Computed values

formula  symmetry  theory  remark  maximum local magnetic moment [μ_B]  saturation magnetic polarisation J_s [T]  energy of the lowest non-ferromagnetic order relative to the ferromagnetic state [meV per magnetic atom]
Ga7 Mn1 Mo8 O32  Fmm2, No. 42  hybrid DFT (HSE06)  the magnetic order is undecided  3.45  0.28  7